In the lab, unstrained Al5C3N (P63mc) shows a density of 3.039 g/cm³ (X-ray density, X-ray diffraction). GGA-PBEsol predicts that hexagonal Al₅C₃N in P6₃/mmc (-2% uniaxial strain along [0001]) has a cell parameter a of 3.343 angstrom, a c of 20.41 angstrom, a theoretical density of 3.108 g/cc, an average nearest-neighbor distance of 1.947 angstrom, a minimum first-shell distance around N of 1.930 angstrom and a largest N–ligand distance in the first coordination shell of 1.965 angstrom.
LDA predicts that a sheet of SnBiInTe4 (+0.75% biaxial strain in its plane) (remark: doubtful) has an ionisation energy of 5.05 eV.
MACE-MPA-0 (machine-learned potential) predicts that tetragonal HfTi₂CN₂ in I4mm (remark: without LO-TO splitting) has an ω_max(Γ) of 633 1/cm.
GGA-PBE predicts that a 2D form of Se₃Br has a work function Φ of 5.25 eV.